Calculated properties

| Compound | Symmetry | Functional | Result |
|---|---|---|---|
| V6MnGa | Pm-3, cubic | r²SCAN, with independent particles | thin-film extinction coefficient (k) at λ = 248 nm 3.22; optical constant n of the film at a wavelength of 248 nm 1.64 |
| double perovskite Ca2ScNbO6 | - | HSE06 | volume 12.1 Å³/atom |